Calculations on a Si atom (in C4H12NSi; bonded to 2 H and N, and to O of the surface) of the adsorbed product of the step O-H* + SiH2(NEt2)2 → O-SiH2(NEt2)* + HNEt2 on α-cristobalite SiO2(101) with 4.9 single silanols per nm² (coverage 0.61 per nm²) with PBEsol ΔSCF on r²SCAN+rVV10 geometries (remark: not checked against measurements; the product may have lower forms) yield a core-level Si 2p3/2 binding-energy shift (relative to Si bonded to 2 H and 2 N in gaseous SiH2(NEt2)2) of 1.25 eV.